1. biaxially strained (+1.5%) clean Si(001)-(2×1), reaction Al (adatom) + Si (top layer) → Al (top layer) + Si (adatom) (an adatom's exchange into the top layer), cell cross-section 2.44 nm² parallel to the surface: HSE06-D3(BJ)//r2SCAN+rVV10 (remark: not checked against measurements; a bare dimer is flat rather than buckled in some state; on this stretched face a flat dimer may be lower) reaction energy 0.28 eV, reaction energy (to the product, at the best site found) 0.21 eV
2. the gas-phase dissociation Cu(allyl) → Cu + allyl: r2SCAN-D4//ωB97X-D3(BJ) (remark: not checked against measurements) bond dissociation energy at 0 K 1.79 eV